Calculated properties

Formula & Case & Method & Remark & Result \\
\hline
the gas-phase insertion ReCl5 + SiCl2 → Re(SiCl3)Cl4 & - & CCSD(T)//ωB97X-D3(BJ) & the same calculation in ωB97M-V missed its lab check on transition metals' reaction enthalpies; strong spin-orbit coupling is left out; an atom bridges the metal and another atom in the product & reaction enthalpy at 298 K -185.9 kJ/mol \\
ligand-exchange pathway from RuCl4 + Si2H6 to RuHCl3 + SiH3SiH2Cl in the gas phase & - & PW6B95-D3(BJ)//ωB97X-D3(BJ) & not checked against measurements; a ground state's spin is unsure & reaction enthalpy at 298 K -61.9 kJ/mol \\
gas-phase formation of Nb(CH$_3$)F$_4$ and In(CH$_3$)$_2$F from NbF$_5$ and In(CH$_3$)$_3$ via ligand exchange & - & r²SCAN-D4//ωB97X-D3(BJ) & not checked against measurements & reaction enthalpy at 298 K 39.9 kJ/mol \\
the gas-phase ligand exchange Ta(CH3)3Cl2 + GeH4 → TaH(CH3)2Cl2 + GeH3CH3 & - & ωB97M-V//ωB97X-D3(BJ) & not checked against measurements & reaction enthalpy at 298 K 9.7 kJ/mol; Gibbs energy of reaction at 100 °C and 1 bar 1.5 kJ/mol; Gibbs energy of reaction at 200 °C and 1 bar -1.1 kJ/mol; Gibbs energy of reaction at 300 °C and 1 bar -3.7 kJ/mol; Gibbs energy of reaction at 400 °C and 1 bar -6.4 kJ/mol \\
vapor-phase SiHCl insertion into a bond of ScBr$_3$ producing Sc(SiHBrCl)Br$_2$ & - & r²SCAN-D4//ωB97X-D3(BJ) & the same calculation in ωB97M-V missed its lab check on transition metals' reaction enthalpies; a species has a lower isomer; the bond is only partly broken in the product & reaction enthalpy at 298 K -149.3 kJ/mol \\
abstraction ScBr$_3$(g) + GeH$_3$(g) → ScBr$_2$(g) + GeH$_3$Br(g) & - & PW6B95-D3(BJ)//ωB97X-D3(BJ) & the same calculation in ωB97M-V missed its lab check on transition metals' reaction enthalpies & reaction enthalpy at 298 K 72.5 kJ/mol \\
the gas-phase insertion Ti(CH3)2Cp2 + SiF2 → Ti(SiF2CH3)(CH3)Cp2 & - & PBE0-D3(BJ)//ωB97X-D3(BJ) & the same calculation in ωB97M-V missed its lab check on transition metals' reaction enthalpies & reaction enthalpy at 298 K -236.6 kJ/mol \\
the gas-phase ligand exchange Ni(tmeda)Cl2 + SiH3N(CH3)2 → Ni(N(CH3)2)(tmeda)Cl + SiH3Cl & tmeda: tetramethylethylenediamine & r²SCAN-D4//ωB97X-D3(BJ) & not checked against measurements & reaction enthalpy at 298 K 96.2 kJ/mol \\
the gas-phase oxygen transfer RhH(PF3)3 + N2O → RhH(O)(PF3)3 + N2 & - & PW6B95-D3(BJ)//ωB97X-D3(BJ) & the same calculation in ωB97M-V missed its lab check on transition metals' reaction enthalpies; a species has a lower, rearranged form; a species is a high-lying triplet, not what would really form & reaction enthalpy at 298 K 21.3 kJ/mol \\
gas-phase oxidative addition MoHCp(CO)2 + HCl → MoH2CpCl(CO)2 & - & PBE0-D3(BJ)//ωB97X-D3(BJ) & the same calculation in ωB97M-V missed its lab check on transition metals' reaction enthalpies & reaction enthalpy at 298 K -123.8 kJ/mol \\
gas-phase formation of ZrH$_2$F$_2$ and SiH$_3$F from ZrHF$_3$ and SiH$_4$ via ligand exchange & - & r²SCAN-D4//ωB97X-D3(BJ) & not checked against measurements & reaction enthalpy at 298 K 115.9 kJ/mol \\
the gas-phase abstraction Nb(CH3O)5 + O → Nb(CH3O)4(HCHO) + OH & - & PBE0-D3(BJ)//ωB97X-D3(BJ) & the same calculation in ωB97M-V missed its lab check on transition metals' reaction enthalpies & reaction enthalpy at 298 K -53.0 kJ/mol \\
gas-phase ligand exchange via proton transfer Ga(CH$_3$)$_3$ + CH$_3$CH(CH$_3$)OH → Ga(CH$_3$CH(CH$_3$)O)(CH$_3$)$_2$ + CH$_4$ & - & r²SCAN-D4//ωB97X-D3(BJ) & - & reaction enthalpy at 298 K -96.4 kJ/mol \\
gas-phase formation of NbH$_3$Cl$_2$ and AlH$_2$Cl from NbH$_2$Cl$_3$ and AlH$_3$ via ligand exchange & - & PW6B95-D3(BJ)//ωB97X-D3(BJ) & not checked against measurements & reaction enthalpy at 298 K -31.1 kJ/mol \\
gas-phase abstraction Ir(CH3NC(CH3)NCH3)(CO)$_2$ + CH$_3$ → Ir(CH$_3$NC(CH$_3$)NCH$_2$)(CO)$_2$ + CH$_4$ & Me-amd: N,N'-dimethylacetamidinate & PW6B95-D3(BJ)//ωB97X-D3(BJ) & the same calculation in ωB97M-V missed its lab check on transition metals' reaction enthalpies & reaction enthalpy at 298 K -79.2 kJ/mol \\
gas-phase oxidative addition MoCp2 + N2H4 → Mo(NH2)2Cp2 & - & PBE0-D3(BJ)//ωB97X-D3(BJ) & the same calculation in ωB97M-V missed its lab check on transition metals' reaction enthalpies & reaction enthalpy at 298 K -153.1 kJ/mol \\